Q: What does PET-OMat-S+D3(BJ) (machine-learned potential) give for In3Al2P3Sb2 (R3m)?
A: The lowest optical phonon frequency at Γ (imaginary shown as negative) is 27.81 cm⁻¹.

Q: What does rigid-ion Morse (force field) give for Al2SrGe2O8 (P-3)?
A: The lowest optical phonon frequency at Γ (imaginary shown as negative) is 96.25 cm⁻¹.

Task: estimate the PET-OMat-S (machine-learned potential) result for Co5FeMn6 (Immm).
Answer: lowest optical phonon frequency at Γ (imaginary shown as negative) 148.5 cm⁻¹

Q: What does DFT (PBEsol) give for Y3Fe2B2N3 (I4/mmm)?
A: The lowest optical phonon frequency at Γ (imaginary shown as negative) is 125.2 cm⁻¹.

Task: estimate the DFT (PBEsol) result for Au2SbTe (R-3m).
Answer: lowest optical phonon frequency at Γ (imaginary shown as negative) 56.58 cm⁻¹

Task: estimate the DFT-LDA result for Ca5As4P4 (C2/m).
Answer: lowest optical phonon frequency at Γ (imaginary shown as negative) 77.03 cm⁻¹

Q: What does rigid-ion Morse (force field) give for Ca4ZnO5 (I4)?
A: The lowest optical phonon frequency at Γ (imaginary shown as negative) is 108.1 cm⁻¹.

Task: estimate the PET-OMat-S (machine-learned potential) result for ZrSc3 (P4/mmm).
Answer: lowest optical phonon frequency at Γ (imaginary shown as negative) 101.0 cm⁻¹

Q: What does DFT (PBEsol) give for MoW2Ge3Si3 (I4mm)?
A: The lowest optical phonon frequency at Γ (imaginary shown as negative) is 100.8 cm⁻¹.

Task: estimate the DFT (PBEsol) result for HfRhCuAl (F-43m).
Answer: lowest optical phonon frequency at Γ (imaginary shown as negative) 112.2 cm⁻¹

Task: estimate the PET-OMat-S (machine-learned potential) result for AlGaBaTe4 (P4/nbm).
Answer: lowest optical phonon frequency at Γ (imaginary shown as negative) 26.52 cm⁻¹

Task: estimate the DFT (PBEsol) result for ZnHgSe2 (I-42d).
Answer: lowest optical phonon frequency at Γ (imaginary shown as negative) 30.07 cm⁻¹

Q: What does r2SCAN meta-GGA give for Cr3Fe (R-3m)?
A: The lowest optical phonon frequency at Γ (imaginary shown as negative) is 165.9 cm⁻¹.

Task: estimate the DFT (PBEsol) result for Lu2Si2O7 (P2_1/c).
Answer: lowest optical phonon frequency at Γ (imaginary shown as negative) 54.61 cm⁻¹

Task: estimate the DFT (PBEsol) result for Cu5Mg (C2/m).
Answer: lowest optical phonon frequency at Γ (imaginary shown as negative) 123.0 cm⁻¹

Q: What does PET-OMat-S (machine-learned potential) give for NiFe4Mn (Amm2)?
A: The lowest optical phonon frequency at Γ (imaginary shown as negative) is 113.0 cm⁻¹.

Task: estimate the SevenNet-l3i5 (machine-learned potential) result for SnInSb (P3m1).
Answer: lowest optical phonon frequency at Γ (imaginary shown as negative) 61.35 cm⁻¹

Task: estimate the PET-MAD-S 1.6 (machine-learned potential) result for ScYAs (P4/nmm).
Answer: lowest optical phonon frequency at Γ (imaginary shown as negative) 115.9 cm⁻¹

Task: estimate the MACE-MPA-0 (machine-learned potential) result for ZnRbP (P-6m2).
Answer: lowest optical phonon frequency at Γ (imaginary shown as negative) 70.61 cm⁻¹

Task: estimate the PET-MAD-S 1.6 (machine-learned potential) result for SnTi3C (P4/mbm) (remark: doubtful).
Answer: lowest optical phonon frequency at Γ (imaginary shown as negative) 168.1 cm⁻¹

Q: What does PET-MAD-S 1.6 (machine-learned potential) give for PtTa8 (Fmmm)?
A: The lowest optical phonon frequency at Γ (imaginary shown as negative) is 70.54 cm⁻¹.

Task: estimate the MACE-MPA-0 (machine-learned potential) result for Pb3S2Se (P2_1/m).
Answer: lowest optical phonon frequency at Γ (imaginary shown as negative) -31.64 cm⁻¹

Q: What does PET-OMat-S (machine-learned potential) give for AlAu3Pd4 (I4/mmm)?
A: The lowest optical phonon frequency at Γ (imaginary shown as negative) is 80.56 cm⁻¹.

Q: What does DFT (PBEsol) give for V8Ir (I4/mmm)?
A: The lowest optical phonon frequency at Γ (imaginary shown as negative) is 132.2 cm⁻¹.

Task: estimate the MACE-MPA-0 (machine-learned potential) result for MnBaP2S8 (P-3).
Answer: lowest optical phonon frequency at Γ (imaginary shown as negative) 55.24 cm⁻¹

Q: What does SevenNet-0 (machine-learned potential) give for CdZnGe2O6 (C2/c)?
A: The lowest optical phonon frequency at Γ (imaginary shown as negative) is 61.16 cm⁻¹.

Task: estimate the PET-OMAD-S (machine-learned potential) result for Zr8La (I4/mmm).
Answer: lowest optical phonon frequency at Γ (imaginary shown as negative) 65.53 cm⁻¹

Task: estimate the MACE-MPA-0 (machine-learned potential) result for In3NiMg3Ge2 (P-62m).
Answer: lowest optical phonon frequency at Γ (imaginary shown as negative) 62.81 cm⁻¹

Q: What does DFT (PBEsol) give for V2Ba2O7 (C2/m)?
A: The lowest optical phonon frequency at Γ (imaginary shown as negative) is 26.91 cm⁻¹.

Q: What does SevenNet-l3i5+D3(BJ) (machine-learned potential) give for ZrMgSe2 (P6_3/mmc)?
A: The lowest optical phonon frequency at Γ (imaginary shown as negative) is 55.56 cm⁻¹.

Q: What does SevenNet-l3i5 (machine-learned potential) give for Al2CoRh (Fm-3m)?
A: The lowest optical phonon frequency at Γ (imaginary shown as negative) is 165.1 cm⁻¹.

Q: What does DFT (PBEsol) give for ReNaF6 (Fm-3m)?
A: The lowest optical phonon frequency at Γ (imaginary shown as negative) is 15.71 cm⁻¹.